Simulation summary

Formula, System, Theory, Remark, Initial-state gallium 1s core-electron binding energy minus its mean value in the film without defects [eV], Initial-state ΔBE(Ga 1s) vs. the same atom without the defect [eV]
amorphous InGaZnO4 (a-InGaZnO4), "Ga atom (bonded to 4 O; to 5 O without the defect; 3.53 Å from the defect) at an O vacancy holding two H (charge +2; as one H on metal and a hydroxyl; the missing O was bonded to 3 In and 1 Zn; nearest metals Zn at 1.7 Å, In at 2.2 Å, In at 2.3 Å, In at 2.5 Å and Zn at 3.0 Å)", DFT (r2SCAN), "not checked against measurements; a learned potential made the glass; without the cell's charged background, about 0.2 eV higher per unit of positive charge; with the core hole its sign may differ", 0.39, 0.28